Simulation summary

ScNi2Zn4 [I4/mmm] by r2SCAN meta-GGA → volume-normalised absorption cross-section of a small spherical particle in water over 400–700 nm 16 μm²/μm³, volume-normalised absorption cross-section of a small spherical particle in water over 700–1350 nm 5.5 μm²/μm³